With vdW-DF3-opt2, we obtain for HgZrS2 (P-1) a calculated energy band gap of 0.0 eV.

Calculations on Au₂CdSn (Pm) with DFT (r2SCAN) yield a shear elastic modulus of 12 GPa and a modulus of elasticity in tension of 35 GPa.